La2Sn2O7 [P21/c]; HSE06; computed minimum direct energy gap 3.60 eV [experiment: La2Sn2O7 (pyrochlore, Fd-3m): band gap = 4.5 eV]
CsTb2Ag3Se5 [No. 63]; HSE06 (remark: 4f levels left out); computed minimum direct energy gap 2.06 eV; computed band gap including spin-orbit coupling 2.00 eV
Zn2SnS4 [I-42m]; HSE06; computed minimum direct energy gap 2.80 eV; computed band gap including spin-orbit coupling 2.78 eV
Ge3Te2S [No. 164]; HSE06; computed minimum direct energy gap 0.38 eV; computed band gap including spin-orbit coupling 0.23 eV
CaAl2Se2S2 [No. 66]; HSE06; computed minimum direct energy gap 4.44 eV; computed band gap including spin-orbit coupling 4.29 eV; theoretical density 3.16 g/cm3; energy relative to competing phases 11 meV per atom
La2SbN [Cmce]; HSE06; computed minimum direct energy gap 0.17 eV
ScF3 (scandium trifluoride) [No. 191]; HSE06; computed minimum direct energy gap 9.20 eV
Ba2MnRuO6 [R-3m]; HSE06; computed minimum direct energy gap 1.67 eV; theoretical density 6.58 g/cm3; energy relative to competing phases 9 meV per atom